DFT results

With DFT (PBEsol), we obtain for MgAl [C2/m, no. 12] a density of electronic states g(E) within roughly 0.2 eV on either side of the Fermi level of 0.408 states/eV per atom.

Calculations on MnFeCoPt [I-4m2] (on the lattice of MnFeCoNi) with DFT-LDA yield a density of electronic states g(E) within roughly 0.2 eV on either side of the Fermi level of 1.492 states/eV per atom, a Fermi-surface average of vF of 2.930 10⁵ m/s, a spin polarization P close to the Fermi level of 3.11 % and a largest atomic spin magnetic moment of 0.749 μB.

With r2SCAN+rVV10, we obtain for Ta₄IrCu₃ [Pmmm, no. 47] a density of electronic states g(E) within roughly 0.2 eV on either side of the Fermi level of 0.736 states/eV per atom.

With DFT (r2SCAN), we obtain for Cu7Sn [Fm-3m] a density of electronic states g(E) within roughly 0.2 eV on either side of the Fermi level of 0.280 states/eV per atom, a modulus of rigidity (Hill average) of 42.65 GPa, a polycrystalline Young's modulus (Hill) of 116.3 GPa, a single-crystal elastic constant C11 of 168.0 GPa, a single-crystal elastic constant C12 of 129.8 GPa and a single-crystal elastic constant C44 of 72.39 GPa.

Calculations on HoSeH [P6̄m2, no. 187] with DFT (PBEsol) (remark: not the ground state) yield a density of electronic states g(E) within roughly 0.2 eV on either side of the Fermi level of 2.305 states/eV per atom, a Fermi-surface average of vF of 0.390 10⁵ m/s, a spin polarization P close to the Fermi level of -96.32 % and a largest atomic spin magnetic moment of 3.766 μB.

With DFT (PBEsol), we obtain for TaW₇ [C2/m, no. 12] (-0.8% uniaxial deformation along [100]) a density of electronic states g(E) within roughly 0.2 eV on either side of the Fermi level of 0.386 states/eV per atom, a strain-induced change in total energy of 1.109 meV atom⁻¹ and a uniaxial tensile stress (negative in compression) of -2.792 GPa.

Calculations on UFeAs₂ [P4/nmm, no. 129] (+2% uniaxial deformation along [100]) with PBEsol+SOC yield a density of electronic states g(E) within roughly 0.2 eV on either side of the Fermi level of 1.456 states/eV per atom, a largest atomic spin magnetic moment of 0.092 μB and a largest orbital moment magnitude on any atom of 0.126 μB.

With DFT (PBEsol), we obtain for PtP [R-3m] a density of electronic states g(E) within roughly 0.2 eV on either side of the Fermi level of 0.547 states/eV per atom and a Fermi-surface average of vF of 5.946 10⁵ m/s.

With DFT (PBEsol), we obtain for V₂CuGa [Ama2, no. 40] (remark: doubtful) a density of electronic states g(E) within roughly 0.2 eV on either side of the Fermi level of 0.947 states/eV per atom.

With DFT (PBEsol), we obtain for V₂MoSn [Ama2, no. 40] (+1.5% (010) biaxial strain, out-of-plane dimension fixed) (remark: doubtful: the average over energy may be far from the value at the Fermi level itself, and can even change the other way) a density of electronic states g(E) within roughly 0.2 eV on either side of the Fermi level of 0.660 states/eV per atom.

With DFT-LDA, we obtain for BaCoZnAl [R3m, no. 160] (+3% biaxial strain parallel to (112̄0)) a density of electronic states g(E) within roughly 0.2 eV on either side of the Fermi level of 0.801 states/eV per atom and a Fermi-surface average of vF of 3.154 10⁵ m/s.

Calculations on Y₂Re₂CSi₂ [C2/m, no. 12] (at 9 GPa) with DFT (PBEsol) yield a density of electronic states g(E) within roughly 0.2 eV on either side of the Fermi level of 0.514 states/eV per atom.

With AM05, we obtain for Ni₅In₃ [Cmmm, no. 65] (+1.6% biaxial strain parallel to (010)) a density of electronic states g(E) within roughly 0.2 eV on either side of the Fermi level of 0.597 states/eV per atom.

With MS2, we obtain for iridium (-3% biaxial strain parallel to (110)) a density of electronic states g(E) within roughly 0.2 eV on either side of the Fermi level of 0.835 states/eV per atom, a Fermi-surface average of vF of 8.307 10⁵ m/s, a strain-induced change in total energy of 72.95 meV atom⁻¹ and an average in-plane stress (tensile positive) of -29.04 GPa.

With DFT-LDA, we obtain for Ba2Pd4Zn3Ga [P-4m2] a density of electronic states g(E) within roughly 0.2 eV on either side of the Fermi level of 0.501 states/eV per atom.

Calculations on In₂B₂NAs₃ [Amm2, no. 38] (at 9 GPa) with DFT (r2SCAN) yield a density of electronic states g(E) within roughly 0.2 eV on either side of the Fermi level of 0.356 states/eV per atom.

With DFT (r2SCAN), we obtain for PdNiSn₂ [P4mm, no. 99] (+4.5% (001) biaxial strain, out-of-plane dimension fixed) a density of electronic states g(E) within roughly 0.2 eV on either side of the Fermi level of 0.447 states/eV per atom, a Fermi-surface average of vF of 5.456 10⁵ m/s, a strain-induced change in total energy of 46.06 meV atom⁻¹ and an average in-plane stress (tensile positive) of 8.148 GPa.

With hybrid DFT (HSE06), we obtain for Ta₄AlW₅ [P4/mmm, no. 123] (+2.4% biaxial strain parallel to (100)) a density of electronic states g(E) within roughly 0.2 eV on either side of the Fermi level of 0.537 states/eV per atom, a strain-induced change in total energy of 18.99 meV atom⁻¹ and an average in-plane stress (tensile positive) of 7.949 GPa.

Calculations on ScFeC2 [P4/nmm] with WC yield a density of electronic states g(E) within roughly 0.2 eV on either side of the Fermi level of 0.444 states/eV per atom, a spin polarization P close to the Fermi level of -46.48 % and a largest atomic spin magnetic moment of 0.924 μB.

Calculations on Nb₂Pd₄InGa [Pmmm, no. 47] (+2.25% shear, axes [001] and [100]) with hybrid DFT (HSE06) yield a density of electronic states g(E) within roughly 0.2 eV on either side of the Fermi level of 0.508 states/eV per atom, a strain-induced change in total energy of 2.377 meV atom⁻¹ and a shear stress τ of 2.093 GPa.

Calculations on Zr₂STe₃ [Pm, no. 6] (constrained to the Ti₂STe₃ lattice) with optPBE-vdW yield a density of electronic states g(E) within roughly 0.2 eV on either side of the Fermi level of 0.326 states/eV per atom.

Calculations on LaPdCuCd [R3m, no. 160] with DFT (r2SCAN) yield a density of electronic states g(E) within roughly 0.2 eV on either side of the Fermi level of 0.528 states/eV per atom and a Fermi-surface average of vF of 5.314 10⁵ m/s.

With DFT (PBEsol), we obtain for CrCo₂Ge [P4/mmm, no. 123] a density of electronic states g(E) within roughly 0.2 eV on either side of the Fermi level of 0.507 states/eV per atom, a Fermi-surface average of vF of 2.407 10⁵ m/s, a spin polarization P close to the Fermi level of 92.83 % and a largest atomic spin magnetic moment of 1.959 μB.

With revTPSS, we obtain for Ni2CuSn [Fm-3m] a density of electronic states g(E) within roughly 0.2 eV on either side of the Fermi level of 0.540 states/eV per atom and a Fermi-surface average of vF of 6.224 10⁵ m/s.